DFT results

An O atom (bonded to 4 In; 2.70 Å from the defect) at an O vacancy with one H 2.6 Å away (charge -1; as H on metal; the missing O was bonded to 4 In; the metals nearest to the vacant site are In at 1.8 Å, In at 2.1 Å, In at 2.3 Å, In at 3.0 Å and In at 3.9 Å) in amorphous In$_2$O$_3$ was studied in LAK on r²SCAN geometries (remark: such values missed their lab check; a learned potential made the glass; it may ionize in a larger cell; metals trap two of the electrons, and in HSE06 such forms are almost never as stable as charge +1; the sign means little, as η is near 1), where its C_Q (e²qQ/h) of ¹⁷O equals 2.57 MHz.

An O atom (bonded to 2 Ga and 2 Zn; to 2 Ga and 1 Zn without the defect; 3.29 Å from the defect) at an O vacancy (charge +2; the missing O was bonded to 1 Ga and 2 Zn; nearest metals Ga at 2.2 Å, Zn at 2.4 Å, Zn at 2.6 Å, Ga at 3.2 Å and Ga at 3.5 Å) in amorphous oxide with a metal composition of In:Ga:Zn = 1:4:1 was studied in r2SCAN (remark: such values missed their lab check; a learned potential made the glass; includes a lasting rearrangement of the glass; the sign means little, as η is near 1), where its C_Q (e²qQ/h) of ¹⁷O equals -3.90 MHz and its quadrupolar asymmetry parameter η$_Q$ equals 0.94.

An O atom (bonded to 3 Zn; to 4 Zn without the defect; 2.69 Å from the defect) at an O vacancy (charge 0; the missing O was bonded to 4 Zn; nearest metals Zn at 1.6 Å, Zn at 1.7 Å, Zn at 1.9 Å, Zn at 2.4 Å and Zn at 3.1 Å) in a-Ga-Zn-O (cation ratio Ga:Zn = 1:5) was studied in LAK on r²SCAN geometries (remark: such values missed their lab check; a learned potential made the glass), where its C_Q (e²qQ/h) of ¹⁷O equals 3.07 MHz.

An O atom (bonded to 4 In; 3.48 Å from the defect) at interstitial H (charge -1; as H on metal; nearest metals In at 1.8 Å, In at 1.9 Å, In at 2.9 Å, In at 3.0 Å and Ga at 3.7 Å) in a-In-Ga-O (cation ratio In:Ga = 2:1) was studied in HSE06 on r²SCAN geometries (remark: such values missed their lab check; a learned potential made the glass; usually not the lowest form at this charge), where its C_Q (e²qQ/h) of ¹⁷O equals 1.70 MHz.

An O atom (bonded to 4 Zn at 1.97 to 1.98 Å) in a-In-Zn-O (cation ratio In:Zn = 1:2) (defect-free, melt-quenched sample 5) was studied in LAK on r²SCAN geometries (remark: such values missed their lab check; a learned potential made the glass), where its C_Q (e²qQ/h) of ¹⁷O equals 1.54 MHz.

Within r2SCAN, an O atom (bonded to 2 Ga and 1 Zn; 2.34 Å from the defect) at an O vacancy (charge +2; the missing O was bonded to 3 Ga; nearest metals Ga at 2.1 Å, Ga at 2.1 Å, Ga at 2.6 Å, Ga at 2.8 Å and Zn at 2.9 Å) in a-Ga-Zn-O (cation ratio Ga:Zn = 2:1) (remark: such values missed their lab check; a learned potential made the glass) is found to have a C_Q (e²qQ/h) of ¹⁷O of 5.67 MHz and a quadrupolar asymmetry parameter η$_Q$ of 0.69.

Within r2SCAN, an O atom (bonded to 4 In and 1 Zn; to 3 In and 1 Zn without the defect; 2.96 Å from the defect) at an O vacancy holding one H (charge -1; as H on metal; the missing O was bonded to 3 In; nearest metals In at 2.1 Å, In at 2.2 Å, In at 2.3 Å, Zn at 3.1 Å and Zn at 3.2 Å) in amorphous In-Zn oxide (In:Zn = 1:1) (remark: such values missed their lab check; a learned potential made the glass; it may ionize in a larger cell; metals trap two of the electrons, and in HSE06 such forms are almost never as stable as charge +1) is found to have a C_Q (e²qQ/h) of ¹⁷O of -1.54 MHz and a quadrupolar asymmetry parameter η$_Q$ of 0.54.

An O atom (bonded to 2 In and 1 Ga; 3.64 Å from the defect) at an O vacancy (charge +2; the missing O was bonded to 2 In and 1 Ga; nearest metals Ga at 2.1 Å, In at 2.5 Å, In at 2.7 Å, In at 3.1 Å and In at 3.2 Å) in a-In-Ga-O (cation ratio In:Ga = 3:1) was studied in r2SCAN (remark: such values missed their lab check; a learned potential made the glass), where its C_Q (e²qQ/h) of ¹⁷O equals 5.94 MHz and its quadrupolar asymmetry parameter η$_Q$ equals 0.52.

Within LAK on r²SCAN geometries, an O atom (bonded to 3 Ga; 2.92 Å from the defect) at an O vacancy (charge 0; the missing O was bonded to 3 Ga; nearest metals Ga at 1.5 Å, Ga at 1.6 Å, Ga at 2.1 Å, Ga at 3.6 Å and Ga at 3.7 Å) in amorphous Ga-Zn oxide (Ga:Zn = 5:1) (remark: such values missed their lab check; a learned potential made the glass) is found to have a C_Q (e²qQ/h) of ¹⁷O of 3.70 MHz.

An O atom (bonded to 2 Ga and 2 Zn at 1.86 to 2.22 Å) in a-Ga-Zn-O (cation ratio Ga:Zn = 1:1) (defect-free, melt-quenched sample 7) was studied in r²SCAN with semicore states (remark: such values missed their lab check; a learned potential made the glass), where its C_Q (e²qQ/h) of ¹⁷O equals -2.98 MHz.

Within LAK on r²SCAN geometries, an O atom (bonded to 4 Zn; 3.93 Å from the defect) at an O vacancy with one H 3.0 Å away (charge -1; as H on metal; the missing O was bonded to 1 Ga and 2 Zn; the metals nearest to the vacant site are Ga at 1.6 Å, Zn at 1.7 Å, Zn at 2.0 Å, Zn at 3.0 Å and Zn at 3.2 Å) in amorphous oxide with a metal composition of In:Ga:Zn = 5:1:3 (remark: such values missed their lab check; a learned potential made the glass; it may ionize in a larger cell; metals trap two of the electrons, and in HSE06 such forms are almost never as stable as charge +1) is found to have a C_Q (e²qQ/h) of ¹⁷O of 2.99 MHz.

An O atom (bonded to 2 In and 1 Zn; to 3 In and 1 Zn without the defect; 1.77 Å from the defect) at interstitial H (charge +1; as a hydroxyl; nearest metals Ga at 2.7 Å, In at 2.7 Å, In at 2.8 Å, In at 2.9 Å and In at 3.0 Å) in amorphous oxide with a metal composition of In:Ga:Zn = 4:1:1 was studied in LAK on r²SCAN geometries (remark: such values missed their lab check; a learned potential made the glass; includes a lasting rearrangement of the glass), where its C_Q (e²qQ/h) of ¹⁷O equals 2.93 MHz.

An O atom (bonded to 3 In at 2.05 to 2.09 Å) in amorphous In-Ga oxide (In:Ga = 1:2) (defect-free, quenched sample 4) was studied in LAK on r²SCAN geometries (remark: such values missed their lab check; a learned potential made the glass), where its C_Q (e²qQ/h) of ¹⁷O equals 3.96 MHz.

An O atom (bonded to 1 In, 1 Ga and 1 Zn; 3.15 Å from the defect) at an O vacancy (charge 0; the missing O was bonded to 1 In, 1 Ga and 1 Zn; nearest metals Ga at 1.6 Å, Zn at 1.6 Å, In at 1.9 Å, Ga at 3.5 Å and Ga at 3.6 Å) in melt-quenched amorphous InGaZnO$_4$ (quench rate 3 K/ps) was studied in HSE06 on r²SCAN geometries (remark: such values missed their lab check; a learned potential made the glass), where its C_Q (e²qQ/h) of ¹⁷O equals 3.89 MHz.

An O atom (bonded to 1 In, 1 Ga and 2 Zn; 3.24 Å from the defect) at interstitial H (charge -1; as H on metal; nearest metals In at 1.8 Å, In at 1.9 Å, Zn at 3.0 Å, In at 3.2 Å and Ga at 3.2 Å) in amorphous oxide with a metal composition of In:Ga:Zn = 3:2:1 was studied in r2SCAN (remark: such values missed their lab check; a learned potential made the glass; usually not the lowest form at this charge; includes a lasting rearrangement of the glass), where its C_Q (e²qQ/h) of ¹⁷O equals 2.27 MHz and its quadrupolar asymmetry parameter η$_Q$ equals 0.39.

An O atom (bonded to 2 In, 1 Ga and 1 Zn at 2.00 to 2.23 Å) in amorphous oxide with a metal composition of In:Ga:Zn = 2:1:1 (defect-free, melt-quenched sample 8) was studied in LAK on r²SCAN geometries (remark: such values missed their lab check; a learned potential made the glass), where its C_Q (e²qQ/h) of ¹⁷O equals -1.99 MHz.